Computed values

Formula & Space group & Case & Functional & Remark & Result \\
\hline
elementary step AlH3(N(CH3)3)(ads) → AlH3(ads) + N(CH3)3(ads) on Mo(110) bearing a Br precoverage of 5.3 nm⁻² & - & surface cell area 1.12 nm² & r²SCAN+rVV10//rev-vdW-DF2 & the same calculation in rev-vdW-DF2 missed its lab check on clean surfaces' barriers; the layer rearranges into a higher form than its reference, and a lower one may exist; only an estimate, as no saddle converged & transition-state energy referenced to the vapour-phase reactant -1.30 eV \\
the aqueous cleavage of the Ti-O bond of Ti(OH)3-OTi(OH)3 (a cluster model of TiO2) by OH⁻ & - & no further explicit waters, etchant at 1 mol/L, hydrolysis & LC-ωPBE-D3(BJ)/SMD//B3LYP-D4 & this method missed its lab check; includes the metal's uptake of water; the metal may hold too few waters; with so few waters the separated reactants lie too high, so the etchant seems too reactive; forms with a further bridge, which can be much lower, were left out & reactant-complex free energy at 25 °C, referenced to the free reactants -89.6 kJ mol⁻¹; ΔG‡ (Ti–O cleavage, 25 °C, vs. separated reactants) -56.6 kJ mol⁻¹; Gibbs free energy of the product complex relative to the separated reactants at 25 °C -69.8 kJ mol⁻¹ \\
monoclinic HfO2 & P21/c & C on O's site next to La on Hf's site, charge +3, on the O site with 3 Hf at 2.04 to 2.14 Å & r²SCAN & such values missed their lab check, which had only other elements; the frozen core may make Hf's shifts 10 to 20% too large & Hf 4f XPS binding energy shift from the pristine host (initial-state approximation, one atom 2.5 Å away from the defect center) 0.58 eV; Hf 4f XPS binding energy shift from the pristine host (initial-state approximation, one atom 2.6 Å away from the defect center) 0.69 eV \\
A-La2O3 & - & Ge on the La site adjacent to Si on the La site, charge -1, spin 1/2, about C1 symmetry, nucleus: Si with 4 O at 1.62 to 1.68 Å and 1 La at 3.22 Å, part of the defect, 4.25 Å from the atom with the most spin & DD-PBE0 on HSE06 geometries & this charge is never the stable one; the isotropic part lacks core polarization & A_iso(²⁹Si) -5.68 MHz; axial spin-dipolar term b of the ²⁹Si A-tensor (A∥ = a_iso + 2b) -0.32 MHz \\
N diffusion along the coincidence interface of Mo(110) with bcc Ta(110) & - & 9:8 surface cells in registry, relative rotation 19.5°, tantalum strained by 1.1% and 1.1% & r²SCAN & this method missed its lab check; an idealized interface; an atom of the conductor has entered the other material & excess energy of N on a substitutional site over the most favorable N configuration there 1.46 eV \\
first transition state in the aqueous oxidation of the Si-Si bond of SiH(OH)-Si on an edge of a ten-atom cage cut from silicon and capped with H, as on a (100) face (a cluster model of silicon) by H2O2 with HCl & - & 3 further explicit waters, etchant at 1 mol/L, its parts already together, multistep oxidation; at this point: Si-O forms and H transfer & B3LYP-D4/C-PCM & - & Si(central)–Si(leaving) bond length 2.363 Å; imag. freq. (abs. value) 473 cm-1; interatomic distance r(Si-O) for the developing bond 1.951 Å; angle between the forming bond and the leaving-group bond 88 ° \\
interstitial O2 molecule in a-InGaZnO of composition In:Ga:Zn = 2:1:3 & - & site bordering a void, where at charge 0 it is a triplet O2 molecule with two O–Zn bonds, 2.28 Å and 2.19 Å & r²SCAN & a learned potential made the glass; not checked against measurements, and a related check on crystals missed; one site in one model & (-1/-2) level's depth below the conduction band minimum 0.34 eV \\
α-cristobalite SiO2(101) with 4.9 single silanols per nm² & - & etch step (*NH)SiF(CH3)2 + H2O(g) → *NH2 + SiF(CH3)2(OH)(g) (H2O breaking the last Si-N back bond), 1.63 nm² cell & transition-state theory on HSE06-D3(BJ)//r²SCAN+rVV10 with a CCSD(T) cluster correction & r2SCAN+rVV10 missed its lab check on barriers & log base 10 of the number of barrier crossings per second per open site from the gas at 25 °C and 1 Torr -11.6; log base 10 of the number of barrier crossings per second per open site from the gas at 250 °C and 1 Torr -5.6; log base 10 of the number of barrier crossings per second per open site from the gas at 600 °C and 1 Torr -2.4; log10 of the rate constant in s⁻¹ for reaction from the adsorbed state at 25 °C -8.4; log10 of the rate constant in s⁻¹ for reaction from the adsorbed state at 250 °C 0.7; log10 of the rate constant in s⁻¹ for reaction from the adsorbed state at 600 °C 5.5 \\